Simulation summary

WC run on simple cubic antimony finished: calculated band-gap energy = 0.00 eV [lab value: Sb (amorphous): band gap = 0.1 eV]
PBEsol0 run on alpha-HgI2 (P42/nmc), -1.2% biaxial strain in the (001) plane finished: calculated band-gap energy = 2.62 eV [lab value: unstrained HgI2 (P42/nmc): band gap = 2.13 eV (300 K)]